Compound, Case, Theory, Remark, "Segregation energy at the most stable site, relative to the most stable site in bulk Mo (negative = bound) [eV]"
bcc Mo Σ13(431)[-111] symmetric tilt GB with Ta solute, GB solute coverage = 0.99 atoms nm⁻², DFT-PBEsol, the same calculation in r2SCAN missed its lab check, -0.21